formula; system; theory; remark; result
gas-phase reaction Pd(hfac)2 → Pd(hfac) + hfac; hfac: hexafluoroacetylacetonato; a collision-limit estimate on PBE0-D3(BJ); "not checked against measurements; the functionals disagree widely"; "log10 of an upper bound on the high-pressure rate constant in s⁻¹ (200 °C) -14.7; log10 of an upper bound on the high-pressure rate constant in s⁻¹ (300 °C) -8.1; log10 of an upper bound on the high-pressure rate constant in s⁻¹ (400 °C) -3.5"
gas-phase reaction SnH2 → SnH + H; -; a collision-limit estimate on PBE0-D3(BJ); "not checked against measurements; spin-orbit coupling is treated only roughly"; "log10 of an upper bound on the high-pressure rate constant in s⁻¹ (200 °C) -11.2; log10 of an upper bound on the high-pressure rate constant in s⁻¹ (300 °C) -6.5; log10 of an upper bound on the high-pressure rate constant in s⁻¹ (400 °C) -3.2"
gas-phase reaction In(dmap)3 → In(dmap)2 + dmap; dmap: 1-dimethylamino-2-propoxo; a collision-limit estimate on ωB97M(2)//PBE0-D3(BJ); not checked against measurements; "log10 of an upper bound on the high-pressure rate constant in s⁻¹ (200 °C) -17.7; log10 of an upper bound on the high-pressure rate constant in s⁻¹ (300 °C) -10.8; log10 of an upper bound on the high-pressure rate constant in s⁻¹ (400 °C) -5.9"
gas-phase reaction SnH3(NEt2) → SnH3 + NEt2; -; a collision-limit estimate on PBE0-D3(BJ); not checked against measurements; "log10 of an upper bound on the high-pressure rate constant in s⁻¹ (200 °C) -7.2; log10 of an upper bound on the high-pressure rate constant in s⁻¹ (300 °C) -2.8; log10 of an upper bound on the high-pressure rate constant in s⁻¹ (400 °C) 0.4"
gas-phase reaction BHCl2 → BCl2 + H; -; a collision-limit estimate on PBE0-D3(BJ); not checked against measurements; "log10 of an upper bound on the high-pressure rate constant in s⁻¹ (200 °C) -29.6; log10 of an upper bound on the high-pressure rate constant in s⁻¹ (300 °C) -21.5; log10 of an upper bound on the high-pressure rate constant in s⁻¹ (400 °C) -15.8"
gas-phase reaction Mo(NEt2)6 → Mo(NEt2)5 + NEt2; -; a collision-limit estimate on ωB97M-V//PBE0-D3(BJ); "not checked against measurements; a species has a lower, rearranged form; at the collision or kT/h limit"; "log10 of an upper bound on the high-pressure rate constant in s⁻¹ (200 °C) 13.0; log10 of an upper bound on the high-pressure rate constant in s⁻¹ (300 °C) 13.1; log10 of an upper bound on the high-pressure rate constant in s⁻¹ (400 °C) 13.1"
the gas-phase reaction CF4 → CF3 + F; -; a collision-limit estimate on ωB97M(2)//PBE0-D3(BJ); not checked against measurements; "log10 of an upper bound on the high-pressure rate constant in s⁻¹ (200 °C) -41.1; log10 of an upper bound on the high-pressure rate constant in s⁻¹ (300 °C) -30.7; log10 of an upper bound on the high-pressure rate constant in s⁻¹ (400 °C) -23.4"
gas-phase reaction WF3Cl3 → WF3Cl2 + Cl; -; a collision-limit estimate on CCSD(T)//PBE0-D3(BJ); not checked against measurements; "log10 of an upper bound on the high-pressure rate constant in s⁻¹ (200 °C) -9.8; log10 of an upper bound on the high-pressure rate constant in s⁻¹ (300 °C) -5.0; log10 of an upper bound on the high-pressure rate constant in s⁻¹ (400 °C) -1.7"
gas-phase reaction Zn(SH)2 → Zn(SH) + SH; -; a collision-limit estimate on ωB97M(2)//PBE0-D3(BJ); not checked against measurements; "log10 of an upper bound on the high-pressure rate constant in s⁻¹ (200 °C) -21.4; log10 of an upper bound on the high-pressure rate constant in s⁻¹ (300 °C) -14.6; log10 of an upper bound on the high-pressure rate constant in s⁻¹ (400 °C) -9.9"
gas-phase reaction Sn(NH2)3(NMe2) → Sn(NH2)3 + NMe2; -; a collision-limit estimate on ωB97M(2)//PBE0-D3(BJ); not checked against measurements; "log10 of an upper bound on the high-pressure rate constant in s⁻¹ (200 °C) -8.7; log10 of an upper bound on the high-pressure rate constant in s⁻¹ (300 °C) -3.7; log10 of an upper bound on the high-pressure rate constant in s⁻¹ (400 °C) -0.3"
the gas-phase reaction La(NH2)3 → La(NH2)2 + NH2; -; a collision-limit estimate on PBE0-D3(BJ); not checked against measurements; "log10 of an upper bound on the high-pressure rate constant in s⁻¹ (200 °C) -23.2; log10 of an upper bound on the high-pressure rate constant in s⁻¹ (300 °C) -15.9; log10 of an upper bound on the high-pressure rate constant in s⁻¹ (400 °C) -10.9"
the gas-phase reaction CoCp(CO)(NH3) → CoCp(NH3) + CO; -; a collision-limit estimate on ωB97M(2)//PBE0-D3(BJ); "not checked against measurements; a ground state's spin is unsure"; "log10 of an upper bound on the high-pressure rate constant in s⁻¹ (200 °C) 3.1; log10 of an upper bound on the high-pressure rate constant in s⁻¹ (300 °C) 5.6; log10 of an upper bound on the high-pressure rate constant in s⁻¹ (400 °C) 7.3"
gas-phase reaction Cu(dmamp) → Cu + dmamp; dmamp: 1-dimethylamino-2-methyl-2-propoxo; a collision-limit estimate on ωB97M-V//PBE0-D3(BJ); not checked against measurements; "log10 of an upper bound on the high-pressure rate constant in s⁻¹ (200 °C) -16.1; log10 of an upper bound on the high-pressure rate constant in s⁻¹ (300 °C) -10.3; log10 of an upper bound on the high-pressure rate constant in s⁻¹ (400 °C) -6.2"
gas-phase reaction ZnCl(SH) → ZnCl + SH; -; a collision-limit estimate on PBE0-D3(BJ); not checked against measurements; "log10 of an upper bound on the high-pressure rate constant in s⁻¹ (200 °C) -20.7; log10 of an upper bound on the high-pressure rate constant in s⁻¹ (300 °C) -14.1; log10 of an upper bound on the high-pressure rate constant in s⁻¹ (400 °C) -9.5"
gas-phase reaction SnCl2(AsH3) → SnCl2 + AsH3; -; a collision-limit estimate on ωB97M-V//PBE0-D3(BJ); "not checked against measurements; at the collision or kT/h limit"; log10 of an upper bound on the high-pressure rate constant in s⁻¹ (300 °C) 13.1
gas-phase reaction MoMe6 → MoMe5 + Me; -; a collision-limit estimate on CCSD(T)//PBE0-D3(BJ); not checked against measurements; "log10 of an upper bound on the high-pressure rate constant in s⁻¹ (200 °C) 7.6; log10 of an upper bound on the high-pressure rate constant in s⁻¹ (300 °C) 9.8; log10 of an upper bound on the high-pressure rate constant in s⁻¹ (400 °C) 11.2"
gas-phase reaction Co(CO)2(NO)(thf) → Co(CO)(NO)(thf) + CO; thf: tetrahydrofuran; a collision-limit estimate on ωB97M(2)//PBE0-D3(BJ); "not checked against measurements; the functionals disagree widely"; "log10 of an upper bound on the high-pressure rate constant in s⁻¹ (200 °C) -0.5; log10 of an upper bound on the high-pressure rate constant in s⁻¹ (300 °C) 2.7; log10 of an upper bound on the high-pressure rate constant in s⁻¹ (400 °C) 5.0"
gas-phase reaction Ti(CF3)(NMe2)3 → Ti(CF3)(NMe2)2 + NMe2; -; a collision-limit estimate on ωB97M-V//PBE0-D3(BJ); "not checked against measurements; unsure, as CCSD(T) disagrees; a species has a lower, rearranged form"; "log10 of an upper bound on the high-pressure rate constant in s⁻¹ (200 °C) -16.2; log10 of an upper bound on the high-pressure rate constant in s⁻¹ (300 °C) -9.7; log10 of an upper bound on the high-pressure rate constant in s⁻¹ (400 °C) -5.2"
gas-phase reaction SnFCl3 → SnCl3 + F; -; a collision-limit estimate on CCSD(T)//PBE0-D3(BJ); not checked against measurements; "log10 of an upper bound on the high-pressure rate constant in s⁻¹ (200 °C) -32.6; log10 of an upper bound on the high-pressure rate constant in s⁻¹ (300 °C) -23.9; log10 of an upper bound on the high-pressure rate constant in s⁻¹ (400 °C) -17.8"
gas-phase reaction Ir(allyl)(C2H4)2 → Ir(C2H4)2 + allyl; -; a collision-limit estimate on PBE0-D3(BJ); not checked against measurements; "log10 of an upper bound on the high-pressure rate constant in s⁻¹ (200 °C) -9.1; log10 of an upper bound on the high-pressure rate constant in s⁻¹ (300 °C) -4.1; log10 of an upper bound on the high-pressure rate constant in s⁻¹ (400 °C) -0.6"
gas-phase reaction RhCl3 → RhCl2 + Cl; -; a collision-limit estimate on CCSD(T)//PBE0-D3(BJ); "not checked against measurements; a ground state's spin is unsure; the program warned about an electronic state"; "log10 of an upper bound on the high-pressure rate constant in s⁻¹ (200 °C) -10.8; log10 of an upper bound on the high-pressure rate constant in s⁻¹ (300 °C) -6.1; log10 of an upper bound on the high-pressure rate constant in s⁻¹ (400 °C) -2.8"
gas-phase reaction SnMeF3 → SnMeF2 + F; -; a collision-limit estimate on ωB97M-V//PBE0-D3(BJ); not checked against measurements; "log10 of an upper bound on the high-pressure rate constant in s⁻¹ (200 °C) -34.8; log10 of an upper bound on the high-pressure rate constant in s⁻¹ (300 °C) -25.6; log10 of an upper bound on the high-pressure rate constant in s⁻¹ (400 °C) -19.2"
gas-phase reaction GaH2Br → GaH2 + Br; -; a collision-limit estimate on r²SCAN-D4//PBE0-D3(BJ); not checked against measurements; "log10 of an upper bound on the high-pressure rate constant in s⁻¹ (200 °C) -26.3; log10 of an upper bound on the high-pressure rate constant in s⁻¹ (300 °C) -18.9; log10 of an upper bound on the high-pressure rate constant in s⁻¹ (400 °C) -13.7"
the gas-phase reaction InMe2(OSiMe3) → InMe2 + OSiMe3; -; a collision-limit estimate on ωB97M(2)//PBE0-D3(BJ); not checked against measurements; "log10 of an upper bound on the high-pressure rate constant in s⁻¹ (200 °C) -27.0; log10 of an upper bound on the high-pressure rate constant in s⁻¹ (300 °C) -18.8; log10 of an upper bound on the high-pressure rate constant in s⁻¹ (400 °C) -13.1"
gas-phase reaction Al(NH2)3 → Al(NH2)2 + NH2; -; a collision-limit estimate on ωB97M-V//PBE0-D3(BJ); "not checked against measurements; a structure keeps a stray imaginary mode"; "log10 of an upper bound on the high-pressure rate constant in s⁻¹ (200 °C) -32.1; log10 of an upper bound on the high-pressure rate constant in s⁻¹ (300 °C) -23.3; log10 of an upper bound on the high-pressure rate constant in s⁻¹ (400 °C) -17.1"
gas-phase reaction InH2(NEt2) → InH2 + NEt2; -; a collision-limit estimate on ωB97M-V//PBE0-D3(BJ); not checked against measurements; "log10 of an upper bound on the high-pressure rate constant in s⁻¹ (200 °C) -10.4; log10 of an upper bound on the high-pressure rate constant in s⁻¹ (300 °C) -5.4; log10 of an upper bound on the high-pressure rate constant in s⁻¹ (400 °C) -1.9"
gas-phase reaction SiCl2(OMe2) → SiCl2 + Me2O; -; a collision-limit estimate on CCSD(T)//PBE0-D3(BJ); not checked against measurements; "log10 of an upper bound on the high-pressure rate constant in s⁻¹ (200 °C) 10.8; log10 of an upper bound on the high-pressure rate constant in s⁻¹ (300 °C) 11.9; log10 of an upper bound on the high-pressure rate constant in s⁻¹ (400 °C) 12.8"
the gas-phase reaction Fe(tfac)3 → Fe(tfac)2 + tfac; tfac: trifluoroacetylacetonato; a collision-limit estimate on PBE0-D3(BJ); "not checked against measurements; a ground state's spin is unsure"; "log10 of an upper bound on the high-pressure rate constant in s⁻¹ (200 °C) -2.3; log10 of an upper bound on the high-pressure rate constant in s⁻¹ (300 °C) 1.8; log10 of an upper bound on the high-pressure rate constant in s⁻¹ (400 °C) 4.6"
gas-phase reaction GaH2(SH) → GaH2 + SH; -; a collision-limit estimate on ωB97M-V//PBE0-D3(BJ); not checked against measurements; "log10 of an upper bound on the high-pressure rate constant in s⁻¹ (200 °C) -23.2; log10 of an upper bound on the high-pressure rate constant in s⁻¹ (300 °C) -16.2; log10 of an upper bound on the high-pressure rate constant in s⁻¹ (400 °C) -11.2"
the gas-phase reaction Si(NMe2)2(OiPr)2 → Si(NMe2)2(OiPr) + OiPr; -; a collision-limit estimate on r²SCAN-D4//PBE0-D3(BJ); not checked against measurements; "log10 of an upper bound on the high-pressure rate constant in s⁻¹ (200 °C) -32.4; log10 of an upper bound on the high-pressure rate constant in s⁻¹ (300 °C) -23.0; log10 of an upper bound on the high-pressure rate constant in s⁻¹ (400 °C) -16.4"
gas-phase reaction SBr2 → SBr + Br; -; a collision-limit estimate on r²SCAN-D4//PBE0-D3(BJ); not checked against measurements; "log10 of an upper bound on the high-pressure rate constant in s⁻¹ (200 °C) -6.7; log10 of an upper bound on the high-pressure rate constant in s⁻¹ (300 °C) -2.8; log10 of an upper bound on the high-pressure rate constant in s⁻¹ (400 °C) 0.0"
gas-phase reaction AlH2(tBu) → AlH2 + tBu; -; a collision-limit estimate on CCSD(T)//PBE0-D3(BJ); not checked against measurements; "log10 of an upper bound on the high-pressure rate constant in s⁻¹ (200 °C) -13.2; log10 of an upper bound on the high-pressure rate constant in s⁻¹ (300 °C) -7.7; log10 of an upper bound on the high-pressure rate constant in s⁻¹ (400 °C) -3.8"